LDA run on ZrTiS2Se2 [P-3m1] (remark: doubtful) finished: D(E) averaged from about 0.4 eV below to about 0.4 eV above EF = 0.298 states/eV per atom
RPBE+D3 run on AuTl2 [I4/mcm], neutral vacant Au site, 24-atom simulation cell finished: D(E) averaged from about 0.4 eV below to about 0.4 eV above EF = 0.452 states/eV per atom
r²SCAN run on SrCu4As2 [R-3m], K substituting for Sr, 1 of 4 replaced finished: D(E) averaged from about 0.4 eV below to about 0.4 eV above EF = 0.202 states/eV per atom
r2SCAN+rVV10 run on Ta3Al5 [P4/mmm], In substituting for Al (next to 8 Al and 4 Ta), 1 of 20 replaced finished: D(E) averaged from about 0.4 eV below to about 0.4 eV above EF = 0.376 states/eV per atom